Calculated properties

harmonic transition-state theory on r2SCAN+rVV10//rev-vdW-DF2 gives the reaction NH3* → NH2* + H* on Ir(111) precovered with 7.8 NH per nm² (1.03 nm² cell) (remark: the same calculation in rev-vdW-DF2 missed its lab check on clean surfaces' barriers) a lg(k_fwd/s⁻¹) at 200 °C of 1.4, a lg(k_fwd/s⁻¹) at 300 °C of 3.3, a lg(k_fwd/s⁻¹) at 400 °C of 4.7, a log10 of the reverse rate constant in s⁻¹ at 300 °C, per site at unit coverages of 4.5 and a log10 of the reactive sticking probability at 300 °C, assuming no blocking by the layer of -5.7.
ωB97M-V/SMD//B3LYP-D4 predicts that the first intermediate in the aqueous cleavage of the Ge-O bond of Ge(OGeH3)(OH)2-OGeH3 (a cluster model of GeO2) by H2O2 (keeping its O-O bond) (3 further explicit waters, etchant at 1 mol/L, associative path; at this point: adduct) has a Wiberg bond index of the Ge–O bond to the leaving group of 0.74, a net atomic charge of the germanium centre from intrinsic atomic orbitals of 1.71 e and an intrinsic atomic orbital (IAO) charge of the departing oxygen of -0.93 e.
LDA predicts that wurtzite GaN with Ca on 33.3% of the cation sites and Nb on 16.7% of the cation sites (stress-free, one quasi-random Ga24Ca16Nb8N48 cell, single domain) (remark: not checked against measurements; functionals disagree widely) has an e33 of 1.88 C/m².
r2SCAN on HSE06 geometries gives manganese incorporated on the gallium sublattice (Mn_Ga) in wurtzite GaN (charge +2, spin 1, about C3v symmetry, nucleus: Ga with 4 N at 1.94 to 1.95 Å, 5.51 Å from the atom with the most spin, mean of 3 alike) a C_Q(⁶⁹Ga) of -2.58 MHz and a N↑ − N↓ in the atom's Voronoi cell of 0.000 electrons.
HSE06 on r2SCAN+rVV10 geometries gives wurtzite GaN containing 45.8 at.% scandium relative to total cations (zero pressure, single Ga₂₆Sc₂₂N₄₈ SQS realization, uniform (no nucleation or domain walls) switching through the layered hexagonal structure) (remark: not checked against measurements) a ferroelectric switching barrier of 117.5 meV per formula unit.
r2SCAN with a full core hole gives an O atom (neighbours Ga at 1.86 Å (which has 4 O), In at 2.13 Å (5 O), In at 2.21 Å (5 O); 2.43 Å from the defect) at an O vacancy (charge +2; the missing O was bonded to 3 In and 1 Ga; nearest metals In at 2.2 Å, Ga at 2.3 Å, In at 2.3 Å, In at 2.8 Å and Ga at 3.1 Å) in amorphous ternary oxide containing indium and gallium in a mole ratio of 3 to 1 (remark: such values missed their lab check; a learned potential made the glass) an O K-edge absorption onset shift relative to the same atom without the defect of 0.13 eV and an O K-edge XAS spectral centroid relative to that of the same atom in the absence of the defect of -0.02 eV.
PBEsol on HSE06 geometries predicts that arsenic incorporated on the hafnium sublattice (As_Hf) in monoclinic HfO₂ (charge -2, spin 1/2, about C1 symmetry, nucleus: O with 3 Hf at 2.04 to 2.14 Å, 3.31 Å from the atom with the most spin) (remark: this charge is never the stable one) has an a_iso(¹⁷O) of -12.5 MHz, an axial component of the ¹⁷O hyperfine tensor, (A∥ − A_iso)/2 of -2.95 MHz, a nuclear quadrupole coupling constant of ¹⁷O of 0.66 MHz and a N↑ − N↓ in the atom's Voronoi cell of 0.038 electrons.
PBE0-D3(BJ)/SMD//B3LYP-D4 gives attack by OH⁻(aq) on the SiON model cluster Si(NHSiH₃)(OSiH₃)(OH)-OSiH₃ with rupture of the Si–O bond (3 added explicit waters, c(etchant) = 1 mol/L, along the associative path) (remark: this method missed its lab check) an effective activation Gibbs energy at 25 °C (maximum rise above the lowest preceding minimum, reactants included) of 52.6 kJ mol⁻¹ and a lg(k/s⁻¹) per bond from Eyring theory at 25 °C and c(etchant) = 1 mol/L of 3.6.
B3LYP-D4/C-PCM predicts that the second transition state in the aqueous oxidation of the Si-H bond of Si(GeH3)F2-H (a cluster model of SiGe) by H2O2 (3 further explicit waters, etchant at 1 mol/L, multistep oxidation; at this point: H-O forms, Si-H breaks, O-O breaks and H transfer) has a r(Si–H_leaving) of 1.587 Å and a magnitude of the unstable-mode frequency of 662 cm-1.
PBEsol ΔSCF on r2SCAN geometries gives niobium incorporated on the aluminum sublattice (Nb_Al) in α-Al₂O₃ (charge +2, atom: Al with 6 O at 1.81 to 2.06 Å, 2.8 Å from the defect) (remark: such values missed their lab check, which had only other elements) an Al 2p binding energy shift with respect to the pristine bulk of 0.99 eV.
r²SCAN predicts that an O atom (bonded to 1 In, 1 Ga and 1 Zn at 1.82 to 2.04 Å) in amorphous In-Ga-Zn oxide (In:Ga:Zn = 1:1:2) (defect-free, quenched sample 5) (remark: such values missed their lab check; a learned potential made the glass) has an oxygen-17 quadrupolar coupling C_Q of 5.34 MHz and an electric field gradient asymmetry parameter of 0.57.
HSE06-D3(BJ)//r2SCAN+rVV10 gives the reaction Y* + Al(CH3)3(g) → [1 Al in Y's place]* + Y(CH3)3(g) at a top Y atom (originally bonded to 5 O) on clean Y₂O₃(111) surface of the bixbyite phase (1.94 nm² surface cell) (remark: not checked against measurements) a reaction energy of the conversion of 3.67 eV.
GGA-PBEsol gives wurtzite GaN in which Zn replaces 4.17% of the cations and O replaces 4.17% of the anions (zero stress, one Ga₄₆Zn₂N₄₆O₂ special quasirandom structure (SQS)) (remark: not checked against measurements) a thickness coupling coefficient kt² of 1.5 %.
transition-state theory on r2SCAN+rVV10 gives the etch step (*O)2Si(OH)2 + HBr(g) → (*O)2SiBr(OH) + H2O(g) (HBr replacing OH) on hydroxylated (0001) surface of α-quartz SiO₂ with 9.7 geminal silanol groups nm⁻² (1.44 nm² surface cell) (remark: this method missed its lab check on barriers) a base-10 logarithm of the forward rate per unoccupied site in s⁻¹, from the gas at 1 Torr, 25 °C of -12.4, a base-10 logarithm of the forward rate per unoccupied site in s⁻¹, from the gas at 1 Torr, 250 °C of -6.2, a base-10 logarithm of the forward rate per unoccupied site in s⁻¹, from the gas at 1 Torr, 600 °C of -2.8, a log10 k_ads→TS (s⁻¹) at 25 °C, adsorbed state as reactant of -6.8, a log10 k_ads→TS (s⁻¹) at 250 °C, adsorbed state as reactant of 1.0 and a log10 k_ads→TS (s⁻¹) at 600 °C, adsorbed state as reactant of 5.2.
r²SCAN gives Cu substituting for Si at the coincidence interface of Si-terminated CoSi2(111) with Ta-terminated WC-type TaN(0001) (most stable site, one solute atom per 0.86 nm², matched at 7:12 surface cells, rotated by 10.9°, TaN strained by -2.2% and -2.2%) (remark: an idealized interface, with no sites tried inside the TaN) a distance from the Cu solute to the nearest Si atom of 2.27 Å, a distance from the Cu solute to the nearest Co atom of 2.40 Å, a Bader charge of the copper solute of -0.05 e and a Voronoi cell volume of the Cu solute of 13.1 Å^3.
transition-state theory on optB88-vdW//r2SCAN+rVV10 predicts that HfCl4 adsorbed on a full inhibitor layer of ethanol (bound by EtOH + OH* → C2H5O* + H2O; 5.6 per nm²), less one molecule per cell, on Cu₂O(100) with 5.6 bridging OH/nm² (model of native copper oxide) (cell footprint 1.43 nm², gas pressure set to 10 Pa) (remark: not checked against measurements; with estimated vibrations) has a log10(equilibrium coverage) of the molecularly adsorbed species at 250 °C, as a fraction of sites and with reactions neglected of -4.7.
r²SCAN predicts that an O atom (bonded to 1 Ga and 2 Zn; to 1 Ga and 3 Zn without the defect; 2.60 Å from the defect) at an O vacancy (charge +2; the missing O was bonded to 1 In, 1 Ga and 2 Zn; nearest metals Zn at 2.0 Å, Zn at 2.3 Å, In at 2.6 Å, Ga at 2.6 Å and In at 3.3 Å) in amorphous In-Ga-Zn oxide (In:Ga:Zn = 3:1:2) (remark: such values missed their lab check; a learned potential made the glass; the sign means little, as η is near 1) has an oxygen-17 quadrupolar coupling C_Q of -4.18 MHz and an electric field gradient asymmetry parameter of 0.90.
GGA-PBEsol predicts that the band of the Si-B stretch of BH2 bonded to Si (mixed with the motion of the slab's own bonds; one mode per cell) at the reacting site after the step BH3(g) → BH2* + H* (at two bonded surface atoms (bare Si and bare Si)) on otherwise H-covered Si(110) (1.3 nm² cell) (remark: not checked against measurements; the product may have lower forms) has a surface-normal component of the infrared intensity per cell of 0.1 km/mol.
PBEsol on rescaled r2SCAN geometries predicts that tetragonal CuAl₂ in I4/mcm, tetragonal has an E_f of -0.2 eV atom⁻¹. Measurements on it find a formation enthalpy of -9.75 kcal/mol (298 K).
r2SCAN ΔSCF on r2SCAN+rVV10 geometries gives a C atom (in C2H6Ga; bonded to 3 H and Ga) of the adsorbed product of the step GaMe3 → GaMe2* + Me* on clean (110) surface of molybdenum (at a coverage of 0.89/nm²) (remark: its lab check passed, but had no case like this; the product may have lower forms) a C 1s core-level binding energy relative to E_F (calibrated against one experimental peak) of 283.44 eV.
GGA-PBEsol predicts that wurtzite ZnO with Ga on 4.17% of the cation sites and compensating vacancies on 2.08% of the cation sites (stress-free, one quasi-random Zn45Ga2O48 cell) (remark: not checked against measurements) has a stiffened longitudinal acoustic velocity along c of 6.19 km/s.
r2SCAN with semicore states predicts that a Zn atom (bonded to 5 O at 1.95 to 2.27 Å) in amorphous In-Zn oxide (In:Zn = 1:1) (defect-free, quenched sample 3) (remark: such values missed their lab check; a learned potential made the glass; the sign means little, as η is near 1) has a ⁶⁷Zn NQCC (C_Q) of 19.4 MHz.
transition-state theory on rev-vdW-DF2//r2SCAN+rVV10 predicts that the reaction Ru(tmm)(CO)3 → C7H5O3Ru* + H* (by C-H scission; Ru(tmm)(CO)3 = tricarbonyl(trimethylenemethane)ruthenium) at a full inhibitor layer of acetylacetone (enol) (bound by Hacac → C5H7O2* + ½ H2; 2.5 per nm²) on bare Ru(0001) (1.57 nm² cell, gas at 10 Pa) (remark: not checked against measurements; assumes that the H is carried off; with estimated vibrations) has a common logarithm of the net per-site reaction rate in s⁻¹ at 150 °C, competition from other reactions ignored of -17.4, a common logarithm of the net per-site reaction rate in s⁻¹ at 250 °C, competition from other reactions ignored of -14.3 and a common logarithm of the net per-site reaction rate in s⁻¹ at 350 °C, competition from other reactions ignored of -12.2.
HSE06 on r2SCAN geometries predicts that cubic C in Fd3̄m, cubic (under isotropic tensile stress) (remark: not checked against measurements) has an ideal isotropic tensile strength (estimated at the strain where the r2SCAN stress peaks) of 89.6 GPa.
r2SCAN+rVV10 gives the etch reaction ZnF2(s) + 2 NH3(g) → ZnF2(NH3)2(g) of ZnF₂ (bulk) in P42/mnm an overall reaction energy, normalised to the number of atoms removed of 1.01 eV.
rev-vdW-DF2//r2SCAN+rVV10 gives the reaction Si2H6(g) → Si2H5* + H* (dissociative adsorption; Si2H5 goes to the Sn atom and H to the Ge atom) at neighbouring atoms of two dimers in one row (bare Ge and bare Sn) on bare Ge(001)-2×1 surface (2.56 nm² surface cell) (remark: not checked against measurements) a binding energy before reaction (negative if bound) of -0.43 eV and an energy of reaction, from isolated reactants to product of -0.77 eV.
B2GP-PLYP-D3(BJ)//ωB97X-D3(BJ) gives gas-phase AsCl homolysis to As and Cl (remark: not checked against measurements) a D_0 of 3.08 eV.
LAK + Landauer transport gives the C54-TiSi₂(001)/C54-TiSi₂(001) interface containing C at an areal density of 3.4 × 10¹⁴ atoms/cm² (named from the bottom of the stack upward, close-packed rows mutually parallel, a and c taken as the shortest and longest axes) (remark: the same calculation in r2SCAN missed its lab check on sharp joins of pure metals; an idealized interface) a resistance-area product of 1.39 fΩ m², a mean electron reflection probability of 43.0 % and a ballistic Landauer conductance per unit area of 0.3093 ×10¹⁵ S/m².
PBEsol on r2SCAN geometries gives an extra Ru atom in porous organosilicate glass (SiCOH) with two methyl groups to three Si (charge 0, mean over cells) (remark: not checked against measurements; the glass is a bond-switching model; charge or spin leaves the guest in some cells; an electronic state is unsure; a lower path may be missing; a saddle is unconfirmed) an activation barrier for moving 10 Å from the ground-state site of 3.99 eV.
r2SCAN+rVV10 predicts that BuNH2 adsorbed on β-Si3N4(0001) with 6.0 F and 6.0 NH per nm² (coverage 0.67 per nm², intact) has a deformation energy of the substrate of 0.05 eV, a deformation energy of the adsorbate of 0.04 eV, a ΔE_int of the deformed adsorbate and slab of -0.71 eV and a non-local dispersion part of the adsorption energy of -0.32 eV.
rev-vdW-DF2//r2SCAN+rVV10 gives the reaction Mo(NMe2)4 → C8H23MoN4* + H* (by C-H scission; Mo(NMe2)4 = tetrakis(dimethylamido)molybdenum) at a full inhibitor layer of butanethiol (bound by BuSH → C4H9* + S* + ½ H2; 2.7 per nm²) on bare tungsten(110) (1.48 nm² supercell) (remark: not checked against measurements) a transition-state energy relative to the separated reactants of 0.42 eV, an activation barrier relative to the adsorbed state of 1.31 eV, a change in transition-state energy due to the inhibitor (inhibited − uninhibited, most favorable site on each) of 4.24 eV and an adsorbed-product state energy with respect to the isolated reactants of -0.29 eV.
ωB97M-V//r2SCAN+rVV10 gives the H₂O adsorbate on an a-Si₂N₂O slab (areal densities in nm⁻²: NH₂ = 1.7, OH = 3.4, NH = 3.4) (molecular adsorption, coverage 0.85 nm⁻²) (remark: not checked against measurements; one small patch, and a learned potential made the glass; the surface is metastable, as it has a lower form) an electronic adsorption energy ΔE_ads, exothermic negative of -0.80 eV.